## Nowotny–Juza lithium zinc arsenide, (110) surface plane, 4.2 Å film
PBEsol results
CBM depth below vacuum: 2.72 eV

## SrCa2Cu9 [C2/m, #12]
optB88-vdW results
remark: doubtful: it includes the strain energy of another functional's geometry
enthalpy of formation: -0.15 eV per atom

## ordered Cd0.2Zn0.8O [I-4, #82], (100) surface plane, 11.0 Å film
r2SCAN+D4 results
CBM depth below vacuum: 4.97 eV

## PtAlO4 [I41md]
r2SCAN results
lattice parameter a: 6.282 Å
c-axis length: 5.983 Å

## Mg4La2PdAu [Amm2, #38], Pt-for-Au substitution, 1 in 4
PBEsol results
N(E) within ~0.4 eV of EF: 0.602 states/eV per atom

## GeSi11 [C222, #21], neutral Si vacancy defect (site 1 of 5), 24-atom cell, Ge-rich
vdW-DF-cx results
remark: doubtful: it includes the strain energy of another functional's geometry
formation enthalpy: 3.38 eV

## Fe8CoRhPt2 [C2/m, #12]
mBEEF results
calculated E_gap: 0.00 eV

## BaCuBi [P-6m2], Cd substituting for Cu, 1 in 8
PET-MAD-S 1.6 (machine-learned potential) results
substitutional energy: 0.01 eV

## LaScPd6 [P4/mmm]
rVV10 results
N(E) within ~0.4 eV of EF: 0.521 states/eV per atom

## V2WCr3 [Cmmm], (100) surface, 8.3 Å film
HSEsol results
N(E) within ~0.2 eV of EF: 0.666 states/eV per atom

## TaMo2 [I4/mmm], neutral Ta-on-Mo antisite, 27-atom cell, Ta-rich
vdW-DF-cx results
remark: doubtful: it includes the strain energy of another functional's geometry
formation enthalpy: -0.21 eV

## InGaSb2 [Pmc21], (010) surface, 7.7 Å film
MS2 results
CBM depth below vacuum: 4.07 eV